First-principles data

Q: What does rev-vdW-DF2 give for ordered W$_{0.25}$Mo$_{0.75}$Se$_2$ [Imm2]?
A: The computed energy gap is 0.89 eV.